A surface O atom (bonded to Si, and to Hf of the adsorbate; 0.4 Å below the adsorbate-free surface's top heavy atom) beside the adsorbed product of the step O-Hf(NEtMe)3* + HCOOH → O-Hf(NEtMe)2(O2CH)* + HNEtMe (earlier: Hf(NEtMe)4 binds at O-H and loses NEtMe as HNEtMe) on hydroxylated α-cristobalite SiO2(101) (single silanols, 4.9 OH/nm²) (adsorbed at an areal density of 0.61/nm²) was studied in PBEsol ΔSCF on r2SCAN+rVV10 geometries (remark: its lab check passed, but had no case like this; the product may have lower forms), where its BE(O 1s) relative to E_vac of the surface prior to adsorption (single-line experimental calibration) equals 536.81 eV and its oxygen 1s core-electron binding energy shift (ΔCEBE) from the same level in the substrate equals -1.13 eV.